First-principles data

[r2SCAN+rVV10] CsTlSn2F6 (Amm2, No. 38): nearest neighbours (Sn–F) = 2.04 Å, nearest neighbours (Tl–F) = 2.75 Å, nearest neighbours (Cs–F) = 2.90 Å
[r²SCAN] BaNi2Ge (R-3m): absorption of a small sphere in water (400 to 700 nm) = 25 μm²/μm³, absorption of a small sphere in water (700 to 1350 nm) = 7.5 μm²/μm³
[r2SCAN+U] K2CePuO4 (P2/m, No. 10): nearest neighbours (Pu–O) = 2.40 Å, nearest neighbours (Ce–O) = 2.42 Å, nearest neighbours (K–O) = 2.83 Å
[r2SCAN+U] Ni2VBO6 (Pnma): distance to the next valence band of its spin = 0.00 eV
[r²SCAN] Y3ScP4 (P2/c, No. 13): states at the Fermi level = 0.080 per eV per atom
[r²SCAN] KZn13 (Fm-3c): elastic constant (C11) = 173 GPa, elastic constant (C12) = 29.0 GPa, elastic constant (C44) = 55.6 GPa
[r²SCAN] Li2GaAlS4 (I-4, No. 82): electron mass (in the ab plane) = 0.47 m_e, electron mass (along c) = 0.59 m_e
[r2SCAN+rVV10] C13H17N3OS (P-1, No. 2): electron mass (at 19° from a) = 1.9 m_e, electron mass (at 4° from [1−10]) = 4.5 m_e
[r²SCAN] Pd12Sn3Sb (P4/mmm, No. 123): plasma frequency = 2.60 eV, rms Fermi velocity = 4.49 ×10⁵ m/s, resistivity times mean free path = 34.3 ×10⁻¹⁶ Ω m², lowest plasma frequency = 2.13 eV, highest plasma frequency = 2.80 eV, resistivity times mean free path along best axis = 29.1 ×10⁻¹⁶ Ω m²
[r2SCAN+rVV10] Pb2ZnO2Cl2 (C2/m): volume = 19.7 Å³/atom
[r²SCAN] MgIn4Ga (Pmmm): volume = 24.0 Å³/atom
[r2SCAN+rVV10] Bi3InS6 (P2_1/m, No. 11): bulk over shear modulus = 1.75, longitudinal sound speed = 3.15 km/s, transverse sound speed = 1.79 km/s, mean sound speed = 1.99 km/s, Debye temperature = 204 K, minimum lattice thermal conductivity = 0.44 W/(m K)